Computed values

Within r2SCAN+rVV10, (benzene)(1,3-cyclohexadiene)ruthenium adsorbed on uncovered cubic TaN(100) in a distorted form (supercell area of 1.54 nm²) (remark: a structure isn't fully relaxed; crowded by its periodic images; the adsorbed molecule has a nearly broken bond; the ideal slab's distortion is peculiar to this cell) is found to have a d(C_ads–Ta_surf), shortest of 2.18 angstrom, a d(Ru_ads–N_surf), shortest of 2.04 angstrom, a largest Ru-C bond stretch on adsorption of 127 % and an adsorbate net charge from Bader analysis of -1.98 e.